transition state of the gas-phase protolysis Ta((CH3)3CN)(N(CH3)2)3 + H2O2 → Ta((CH3)3CN)(N(CH3)2)2(OOH) + HN(CH3)2, on the S = 0 spin surface by ωB97X-D3(BJ) => H···N separation in the nascent bond 1.24 angstrom, Mayer bond order of the forming H-N bond 0.51